1. gaseous SiMe3(dmae)⁺, doublet, cation of: (2-dimethylaminoethoxy)trimethylsilane: ωB97X-D3(BJ) largest C-Si-N angle 115 degrees, smallest C-Si-O angle 104 degrees, largest C-Si-O angle 108 degrees, N-Si-O angle 6 degrees